monoclinic Al2GaSc3N6 [Pm], V_N[0] center (site 6 of 6), 24 atoms per supercell; r2SCAN; mean outward shift of the defect site's first shell of neighbours 0.024 Å; largest shift of a host atom 0.133 Å
rhombohedral SnGe5Si8 [R3m], Ge_Si[0] center (site 1 of 8), 42 atoms per supercell; r2SCAN; mean outward shift of the defect site's first shell of neighbours 0.036 Å; largest shift of a host atom 0.040 Å